Calculated properties

* MoO3-II: r2SCAN effective mass of electrons 1.07 mₑ